Computed values

the reaction Cu(acac)2* → Cu(acac)* + acac* on Al-terminated θ-CuAl2(001) (acac: acetylacetonate) was studied in r2SCAN+rVV10//rev-vdW-DF2 (remark: the same calculation in rev-vdW-DF2 missed its lab check; the saddle has no imaginary mode on a rigid slab; the surface itself rearranges; it probably has a faster way to split), where its ETS relative to the gas-phase reactant equals -4.18 eV. a rhombohedral-stacked WSe₂ bilayer in the AbA BcB configuration (sites labeled bottom to top, uppercase for anions and lowercase for cations) was studied in optB86b-vdW (remark: not checked against measurements; sensitive to the choice of valence shells), where its vertical distance between the nearest atomic planes of adjacent layers equals 3.198 Å. Within HSE06 on r2SCAN+rVV10 geometries, zinc blende Al0.67Sc0.33N with Zn on 12.5% of the cation sites and compensating vacancies on 4.17% of the N sites (stress-free, one quasi-random Al26Sc16Zn6N46 cell) (remark: not checked against measurements) is found to have a valence-band-edge shift from the wurtzite phase, referenced to the anions of -0.20 eV and a shift of the conduction band minimum from its wurtzite-phase value, referenced to the anions of -0.79 eV. 5-atom Ti cluster on the Ru(0001) surface (minimum-energy piled-up or vertical arrangement) was studied in r2SCAN+rVV10, where its minimum Ti–Ti distance within the cluster equals 2.65 Å, its closest contact with a surface Ru atom equals 2.30 Å, its cluster net charge from Bader analysis equals 3.68 e, its total Hirshfeld spin moment of the cluster equals 3.0 μB and its cluster/support interaction energy with the isolated cluster kept at its adsorbed geometry (positive for attraction) equals 18.07 eV. Within transition-state theory on optB88-vdW//r2SCAN+rVV10, H2 adsorbed on amorphous Si3N4 with 4.3 NH2 and 4.3 NH per nm², carrying the product of Ru(tmm)(CO)3 → Ru(tmm)(CO)2* + CO (cell footprint 1.16 nm², gas pressure set to 10 Pa) (remark: not checked against measurements; one patch of a glass that a learned potential made; the slab has a lower form) is found to have a log10 of the fractional coverage of physisorbed or chemisorbed intact molecules in equilibrium with the gas at 250 °C, not counting reactions of -7.6. A Ga atom (bonded to 4 O; 3.40 Å from the defect) (the lower in shift of 2 such) at an O vacancy holding two H (charge 0; as two H on metals; the missing O was bonded to 3 Ga; nearest metals Ga at 1.9 Å, Ga at 2.0 Å, Ga at 2.4 Å, Ga at 3.3 Å and Ga at 3.4 Å) in amorphous Ga-Zn oxide (Ga:Zn = 2:1) was studied in r2SCAN (remark: not checked against measurements; a learned potential made the glass; with the core hole its sign may differ), where its Ga 1s binding energy shift in the initial-state approximation, relative to the Ga mean in the pristine film equals 0.12 eV and its ΔEB(Ga 1s, initial state) with respect to the same site in the defect-free cell equals -0.07 eV. the reaction Mo(C6H6)(CO)3(g) → Mo(s) + C6H6(g) + 3 CO(g) was studied in ωB97M-V with measured sublimation enthalpies (remark: this method missed its lab check), where its heat of reaction at 298 K (ΔH) equals 0.24 eV. Within BEEF-vdW + harmonic transition-state theory on rescaled rev-vdW-DF2 geometries and vibrations, outward diffusion of C at the Ru/Si-terminated CsCl-type RuSi(110) surface (C coverage 1.4 nm⁻², lowest-energy subsurface site (depth ≤ 2.15 Å) → lowest-energy adsorption site) (remark: not checked against measurements) is found to have a log10 of the rate coefficient in 1/s at 200 °C of 11.1, a log10 of the rate coefficient in 1/s at 300 °C of 11.5 and a log10 of the rate coefficient in 1/s at 400 °C of 11.7. Within HSE06, H adatom on a freestanding 2H-WTe₂ monolayer (remark: the same atoms are lower as another defect; not checked against measurements) is found to have a binding energy of the free neutral atom to the sheet (positive if bound) of 0.42 eV. Within ωB97M-V//ωB97X-D3(BJ), gaseous RuCpH (name: (cyclopentadienyl)hydridoruthenium) is found to have an E(cation//cation) − E(cation//neutral) of -0.32 eV. Within ωB97M-V//ωB97X-D3(BJ), the gas-phase reaction CH3CH2OH + Si(NH2)(OSiH3)3 → NH3 + Si(OSiH3)3(OCH2CH3) (second reactant: a molecular model of an amino group on oxide; surface modeled: silicon oxynitride) is found to have an Eckart transmission coefficient for the highest-energy transition state at 100 °C of 2.7, an Eckart transmission coefficient for the highest-energy transition state at 200 °C of 1.8, an Eckart transmission coefficient for the highest-energy transition state at 300 °C of 1.5 and an Eckart transmission coefficient for the highest-energy transition state at 400 °C of 1.3. Ta(NH₂)Br₂* dissociation to Ta(NH₂)Br* + Br* over ε-TaN(101̄1) with N termination was studied in harmonic transition-state theory on rev-vdW-DF2 (remark: this method missed its lab check on barriers), where its base-10 logarithm of the forward reaction rate constant in s⁻¹ at 200 °C equals 11.5, its base-10 logarithm of the forward reaction rate constant in s⁻¹ at 300 °C equals 11.6, its base-10 logarithm of the forward reaction rate constant in s⁻¹ at 400 °C equals 11.7 and its log10 of the reverse rate coefficient in s⁻¹ per surface site at 300 °C, for unit coverages of the reacting species equals 6.2. Ni(tmeda)Cl2 adsorbed on Ni(111) (tmeda: tetramethylethylenediamine) was studied in rev-vdW-DF2 (remark: this method missed its lab check; some starts fell apart, so it may be short-lived), where its E_ads (negative if bound) equals -2.21 eV and its formation energy E_f with respect to solid nickel and gaseous CH₄, NH₃, HCl and H₂ equals 2.89 eV. Within rev-vdW-DF2, the sublimation Ga2(tBu)4(C2H4N)2(s) → Ga2(tBu)4(C2H4N)2(g) (C2H4N has SMILES [CH-]=NC) (molecular solid, P21/c, 2 f.u. per primitive cell) (remark: this method missed its lab check on differences between like compounds; this functional's sublimation energies depend on the pseudopotentials) is found to have a static sublimation energy without vibrational contributions of 132.9 kJ/mol, a ΔH_sub(298 K) estimated as ΔE_static − 2RT of 128.0 kJ/mol, a rigid-molecule static sublimation energy (in-crystal molecular geometry) of 134.8 kJ/mol and a single-molecule energy change on optimisation in vacuo from the solid-state geometry of -1.9 kJ/mol. Within harmonic transition-state theory on RPBE//rev-vdW-DF2, the reaction HBr* → Br* + H* on Si-terminated C54-TiSi2(111) precovered with 18.4 Si per nm² (slab area 1.36 × 10⁻¹⁴ cm² per cell) (remark: the surface itself rearranges; the layer rearranges into a lower form than its reference; the layer is metastable; a lower path, on which other bonds change too, may exist) is found to have a base-10 logarithm of the reactive sticking coefficient at 300 °C of -2.5. An O atom (bonded to 3 In and 1 Ga; to 2 In and 1 Ga without the defect; 2.85 Å from the defect) at an O vacancy (charge 0; the missing O was bonded to 1 In, 1 Ga and 1 Zn; nearest metals In at 1.4 Å, Zn at 1.9 Å, Zn at 2.7 Å, Ga at 3.1 Å and In at 3.4 Å) in amorphous In-Ga-Zn oxide (In:Ga:Zn = 4:2:3) was studied in r2SCAN (remark: such values missed their lab check; a learned potential made the glass), where its ¹⁷O NMR quadrupolar coupling parameter C_Q equals -2.88 MHz and its quadrupolar asymmetry equals 0.15. Within DD-r2SCAN, a vacancy of C in 4H-SiC (P63mc) (on the quasi-cubic site of C, net spin 0 μB at charge 0 and 1 μB at charge -1) (remark: a lower electronic state was found; one charge is never the lowest (negative U); the carrier changes its orbital on the way; such barriers missed their lab check, and real ones can be far lower) is found to have a non-radiative electron-capture barrier by Marcus theory, starting from charge state 0 of 0.00 eV and a Marcus-theory energy barrier to hole capture, initial charge -1 of 1.75 eV. A Si atom (bonded to 4 Si at 2.35 to 2.44 Å; 3.8 Å from the defect's centre; 3.2 Å into the Si from the interface) at a Si vacancy (charge 0; 0.6 Å into the Si from the interface) in a stack of Si₄O₅N₂-on-silicon system with (001) substrate orientation was studied in PBEsol ΔSCF on HSE06 geometries (remark: atoms' shifts narrowly missed their lab check; one small model of the interface; atoms move off their sites; the frozen core made Si's shifts 12% too large in test molecules), where its ΔEB(Si 2p) referenced to the mean EB inside the Si without the defect equals 0.08 eV, its Si 2p binding energy shift due to initial-state effects, relative to the line averaged over the silicon interior before the defect is introduced equals 0.13 eV and its contribution of final-state effects to ΔEB(Si 2p), measured from the mean EB inside the Si without the defect equals -0.05 eV. Within transition-state theory on ωB97M-V//r2SCAN+rVV10, triethylaluminium adsorbed on a full inhibitor layer of (dimethylamino)trimethylsilane (bound by SiMe3(NMe2) + H* → SiC3H9* + C2H7N; 2.8 per nm²) on OH-terminated amorphous SiO₂ (4.1 OH nm⁻²) (cell footprint 1.45 nm², gas pressure set to 10 Pa) (remark: not checked against measurements; one patch of a glass that a learned potential made; the slab has a lower form; with estimated vibrations) is found to have a log10 of the fractional coverage of physisorbed or chemisorbed intact molecules in equilibrium with the gas at 250 °C, not counting reactions of -6.6. Within rev-vdW-DF2, Zn/Cu(111) adlayer system with atomic Zn (slab area 0.9 × 10⁻¹⁴ cm² per cell) (remark: lies above a mixture of thinner and denser layers in rev-vdW-DF2) is found to have a surface work function at 11.1 adsorbates/nm² of 4.59 eV, a Δq_Bader per adsorbate (mean, negative for electron gain) at 11.1 nm⁻² of 0.07 e, a surface work function at 13.3 adsorbates/nm² of 4.61 eV, a Δq_Bader per adsorbate (mean, negative for electron gain) at 13.3 nm⁻² of 0.06 e, a surface work function at 15.5 adsorbates/nm² of 4.64 eV and a Δq_Bader per adsorbate (mean, negative for electron gain) at 15.5 nm⁻² of 0.06 e. Within r2SCAN+rVV10, an O vacancy near the interface of amorphous Al2O3 on amorphous InGaZnO4 (6.4 Å into the amorphous InGaZnO4 from interface 1, total charge 0, reaction: the O vacancy + H2 → 2 H on its cations) (remark: one path at one site in one model; an end point may not be fully relaxed; the path dips below its end; not checked against measurements) is found to have a final-state energy relative to the isolated neutral site and gas-phase H₂ of 0.96 eV. Within PBEsol, Sn-doped tetragonal ZrO₂ (P42/nmc) with 3.12% of the cation sites substituted (fully relaxed, single Zr₃₁SnO₆₄ SQS) (remark: the same calculation in r2SCAN+rVV10 missed its lab check) is found to have a direction-averaged clamped-strain static permittivity of 57.4, a minimum principal static dielectric constant (clamped, constant strain) of 29.7, an ε2^S (static, ε1^S ≤ ε2^S ≤ ε3^S, principal values) of 70.1 and an ε_max^S (static, largest principal value) of 72.4. An In atom (neighbours O at 2.07, 2.08, 2.12 and 2.25 Å; nearest metal Ga at 2.96 Å; 2.14 Å from the defect) with the most spin in its sphere at an O vacancy (charge +1; the missing O was bonded to 2 In and 1 Ga; nearest metals Ga at 1.8 Å, In at 2.1 Å, In at 2.4 Å, In at 2.8 Å and Ga at 3.4 Å) in amorphous 2:1:1 indium-gallium-zinc oxide was studied in HSE06 on r2SCAN geometries (remark: not checked against measurements; a learned potential made the glass; this method's Ga and In couplings were 30 to 70% too small in two measured radicals; the isotropic part lacks core polarization; this form is never the stable one in HSE06), where its a_iso(¹¹⁵In) equals 2112 MHz, its smallest-magnitude principal value of the ¹¹⁵In hyperfine tensor equals 2034 MHz, its principal hyperfine parameter Aii of ¹¹⁵In (second largest in magnitude) equals 2037 MHz and its largest-magnitude principal value of the ¹¹⁵In hyperfine tensor equals 2264 MHz. Within HSE06 on r2SCAN geometries, an O atom (bonded to 2 Ga and 1 Zn; 2.59 Å from the defect) at an O vacancy holding one H (charge -1; as H on metal; the missing O was bonded to 2 Ga and 1 Zn; nearest metals Ga at 1.7 Å, Ga at 1.8 Å, Zn at 3.1 Å, Zn at 3.3 Å and In at 3.4 Å) in low-density a-InGaZnO₄ model with ρ = 5.24 g·cm⁻³ (remark: such values missed their lab check; a learned potential made the glass; metals trap two of the electrons, and in HSE06 such forms are almost never as stable as charge +1) is found to have a ¹⁷O NMR quadrupolar coupling parameter C_Q of 4.97 MHz. Within r2SCAN-D4//ωB97X-D3(BJ), the gas-phase dissociative ionization e⁻ + LaH(NHMe)2 → LaH(NHMe) + NHMe⁺ (rearranged) + 2 e⁻ (remark: not checked against measurements) is found to have a reaction threshold energy from thermochemistry at 0 K of 9.74 eV. An O atom (bonded to 1 In, 1 Ga and 2 Zn; to 1 In, 1 Ga and 1 Zn without the defect; 2.76 Å from the defect) at interstitial H (charge +1; as a hydroxyl; nearest metals Zn at 2.3 Å, Zn at 2.4 Å, In at 2.6 Å, In at 2.6 Å and In at 2.8 Å) in amorphous 3:1:2 indium-gallium-zinc oxide was studied in LAK on r2SCAN geometries (remark: such values missed their lab check; a learned potential made the glass), where its ¹⁷O NMR quadrupolar coupling parameter C_Q equals -2.35 MHz. Within one-shot HSE06 on r2SCAN+rVV10 orbitals and geometries, a substrate-free HfO₂ film with a thickness of 3 cation layers, cut parallel to the (111) plane of the polar Pca21 crystal (c-axis polarization, 45 Å² cell, 4 H₂O added to each surface, 1 H⁺ relocated from the positively poled to the negatively poled surface) (remark: not checked against measurements; some molecules are loosely bound and turn easily; sensitive to the arrangement of H) is found to have an ionization energy shift with respect to the bare film (referenced to the bulk band edge, average of both faces) of -1.66 eV. Within r2SCAN+rVV10, an NbOI2-type monolayer of NbOBr2 (at +4% biaxial strain, in a form with the cell's two metals shifted opposite ways, on the polar form's lattice) (remark: not checked against measurements) is found to have an energy difference ΔE (this structure minus the polar one) of 19.77 meV per 8-atom cell. the gas-phase reaction GaCl2(OiPr) → GaHCl2 + Me2CO was studied in r2SCAN-D4//PBE0-D3(BJ) (remark: not checked against measurements), where its single-step enthalpy barrier at 298 K equals 102.4 kJ/mol. Within r2SCAN+rVV10, a nonpolar o-phase (Pbcn) Hf₀.₅Zr₀.₅O₂ (100) film with 6 layers of metal ions and vacuum on both sides (4.9 x 5.7 x 5.2 Å reference cell for hkl, interleaved Hf and Zr planes, top and bottom surfaces each with 2 H₂O adsorbed per 30 Å² cell) (remark: not checked against measurements) is found to have a tensile (+) or compressive (−) surface stress along the cell's 5.21 Å axis of -1.68 N/m, an in-plane surface stress normal to the 5.21 Å lattice vector (positive = tensile) of -0.28 N/m and an absolute shear surface stress along the 5.21 Å lattice vector of 0.07 N/m. Tetrakis(dimethylamido)hafnium adsorbed on a full inhibitor layer of trimethoxy(propyl)silane (bound by Si(nPr)(OMe)3 + H* → SiC5H13O2* + CH4O; 1.8 per nm²) on TiN(111) with a full monolayer of O at the next-layer N lattice sites and 1/3 ML H bonded to O (cell footprint 1.62 nm², gas pressure set to 10 Pa) was studied in transition-state theory on rev-vdW-DF2//r2SCAN+rVV10 (remark: not checked against measurements; with estimated vibrations), where its log10 of the fractional coverage of physisorbed or chemisorbed intact molecules in equilibrium with the gas at 250 °C, not counting reactions equals -8.4. Within HSE06, Cd-site Cr (Cr_Cd) in wurtzite CdSe (P6₃mc, No. 186) (remark: this method missed its lab check on levels) is found to have a zero-phonon line for electron capture in charge state +1 of 1.18 eV, a Franck–Condon shift for electron capture at charge +1 of 0.37 eV, an average phonon energy for electron capture in charge state +1 of 22 meV, a Huang–Rhys factor (lower bound) for electron capture in the +1 charge state of 16.7, a classical NMP barrier (e⁻ capture, initial charge state +1) of 0.45 eV and a photoluminescence peak energy for radiative recombination of a conduction-band electron with the defect in charge state +1 of 0.81 eV.